Calculated properties

Calculations on a neutral Al vacancy (site 2 of 5) in GaAl5P2As4 in P3m1 (48-atom cell) with r2SCAN yield an average outward breathing displacement of the defect's nearest neighbours of -0.032 Å and a largest displacement of a host atom of 0.041 Å.
With PBEsol, we obtain for a tetragonal Zn2MgSSe2(1 0 0) slab in I-4m2 (6.0 Å film) a valence band maximum below the vacuum level of 5.77 eV.